Compound	Space group	System	Theory	Remark	Result
corundum (aluminum oxide)	-	Ru at the Al position, M_tot = 0 μ_B at q = -1, M_tot = 1 μ_B at q = -2	r2SCAN	one charge is never the lowest (negative U); such energies were too low in their lab check	Franck-Condon photoionization energy for electron release from charge -2 1.80 eV; vertical luminescence energy for valence-band hole capture, initial defect charge -2 5.35 eV
4H-SiC	P63mc	interstitial C, net spin 2 μB at charge 0 and 1 μB at charge -1, in a metastable form at charge -1	r2SCAN	the spin is unsure; such energies were too low in their lab check	Franck-Condon photoionization energy for electron release from charge -1 0.50 eV; vertical luminescence energy for valence-band hole capture, initial defect charge -1 2.10 eV
baddeleyite-type hafnia	-	Co interstitial defect, M_tot = 0 μ_B at q = -1, M_tot = 1 μ_B at q = -2	HSE06	a lower electronic state was found; one charge is never the lowest (negative U); such energies were too low in their lab check	Franck-Condon photoionization energy for electron release from charge -2 3.34 eV
monoclinic zirconium dioxide	P21/c, no. 14	Hg at the Zr position, N↑ − N↓ equivalent to 1 μB at q = +1 and 0 μB at q = 0, higher-lying local minimum at q = +1	r2SCAN	the host also self-traps holes; such energies were too low in their lab check	vertical excitation energy from the VBM to the defect level, initial charge state +1 1.32 eV
alpha-quartz silica	P3221, no. 154	pair made of As at the Si position and an O monovacancy, N↑ − N↓ equivalent to 0 μB at q = +1 and 1 μB at q = 0, higher-lying local minimum at q = 0	DD-r2SCAN	such values missed their lab check	Franck-Condon photoionization energy for electron release from charge 0 6.93 eV; vertical luminescence energy for valence-band hole capture, initial defect charge 0 3.65 eV
monoclinic InGaZnO4 (IGZO)	P2/m, no. 10	pair made of Hf at the In position and an O monovacancy, cation-ordered model, In site with 6 nearest-neighbour O averaging 2.19 Å, O site with 1 Ga and 3 In nearest neighbours averaging 2.15 Å, net spin moment 1 μB for charge +2 and 0 μB for charge +1, metastable structure for charge +1	HISS	one charge is never the lowest (negative U); the pair isn't bound at some charges; such values missed their lab check	Franck-Condon photoionization energy for electron release from charge +1 2.06 eV; vertical luminescence energy for valence-band hole capture, initial defect charge +1 1.98 eV
beta-silicon nitride	P63/m, no. 176	Ta at the Si position, M_tot = 0 μ_B at q = -1, M_tot = 1 μ_B at q = -2	r2SCAN	the spin is unsure; such energies were too low in their lab check	Franck-Condon photoionization energy for electron release from charge -2 1.26 eV; vertical luminescence energy for valence-band hole capture, initial defect charge -2 3.73 eV
diamond cubic silicon	Fd-3m, no. 227	pair made of a substitutional S dopant and a H interstitial defect, M_tot = 0 μ_B at q = +1, M_tot = 1 μ_B at q = 0	HSE06	depends on the cell's size; such energies were too low in their lab check	Franck-Condon photoionization energy for electron release from charge 0 0.07 eV; vertical luminescence energy for valence-band hole capture, initial defect charge 0 1.07 eV; vertical excitation energy from the VBM to the defect level, initial charge state +1 1.13 eV
monoclinic gallium(III) oxide	-	Ag at the Ga position, Ga site type: 6 × O at mean 2.00 Å, spin polarization 0 μB at q = +2 and 1 μB at q = +1	DD-r2SCAN	a lower electronic state was found; the host also self-traps holes; such values missed their lab check	vertical excitation energy from the VBM to the defect level, initial charge state +2 1.86 eV